[r²SCAN+rVV10] Ga3PSb2 [P3m1]: density of electronic states g(E) within roughly 0.4 eV on either side of the Fermi level = 0.042 states/eV per atom
[r²SCAN+rVV10] NbMoSe4 [P-6m2]: density of electronic states g(E) within roughly 0.4 eV on either side of the Fermi level = 0.379 states/eV per atom
[DFT-r2SCAN] WMoCuAl5 [P4/mmm]: density of electronic states g(E) within roughly 0.4 eV on either side of the Fermi level = 0.122 states/eV per atom
[DFT-PBE] W3Pd3SiGe2 [P-6]: density of electronic states g(E) within roughly 0.4 eV on either side of the Fermi level = 0.608 states/eV per atom